PBEsol predicts that the Zr3CN2 (001) surface (#71) (9.9 Å thick film) (remark: doubtful: it includes the strain energy of another functional's geometry) has a surface formation energy of 2.65 J m-2.

PW91 predicts that the (001) surface of C49 TiSi2 (Cmcm) (5.3 Å film) (remark: doubtful: it includes the strain energy of another functional's geometry) has a surface formation energy of 1.61 J m-2.

LDA predicts that the (11-20) surface of Ga2AlAs2Sb (P3m1) (6.2 Å film) (remark: doubtful: it includes the strain energy of another functional's geometry) has a surface formation energy of 0.77 J m-2.

WC gives the (10-11) surface of Mo2N (R-3m) (4.9 Å film) (remark: doubtful: it includes the strain energy of another functional's geometry) a surface formation energy of 2.54 J m-2.

PBEsol predicts that the (0001) surface of hcp Cd (P63/mmc) (7.9 Å film) has a surface formation energy of 0.51 J m-2. Experiment gives Cd (phase not stated) a mean surface energy of 0.675 J/m² (563 to 573 K).

r2SCAN gives the BTaO4 (100) surface (#141) (9.3 Å thick film) a surface formation energy of 1.45 J m-2.

PBE predicts that the theta-Al2Cu (101) surface (#140) (3.8 Å thick film) has a surface formation energy of 1.14 J m-2.

PET-OMAD-S (machine-learned potential) gives the TaNbC2 (11-20) surface (#187) (4.5 Å thick film) a surface formation energy of 2.58 J m-2.